Compound, Case, Method, Remark, Gallium-71 quadrupolar coupling C_Q [MHz]
low-density non-crystalline InGaZnO4 (mass density 5.53 g/cm³), "Ga atom (bonded to 4 O; 2.42 Å from the defect) at interstitial H (charge -1; as a hydroxyl; nearest metals Ga at 2.4 Å, Zn at 2.5 Å, In at 3.1 Å, Ga at 3.4 Å and Zn at 3.6 Å)", HSE06 on r²SCAN geometries, "such values missed their lab check; a learned potential made the glass; metals trap two of the electrons, and in HSE06 such forms are almost never as stable as charge +1; includes a lasting rearrangement of the glass", -20.4